DFT results

formula & symmetry & case & functional & calculated energy band gap [eV] & lab value \\
\hline
Ag & Fm-3m & (110) surface, 13.2 Å film & PBE & 0.00 & bulk Ag (Fm-3m): band gap 0 eV (a metal, no gap) \\